AgCu4Al2 (100) surface (I4/mmm), 6.0-Å-thick slab; vdW-DF2 (remark: doubtful: it includes the strain energy of another functional's geometry); E_surf 1.18 J/m²
Co7Cu (100) surface (Imm2), 6.1-Å-thick slab; r²SCAN; E_surf 2.42 J/m²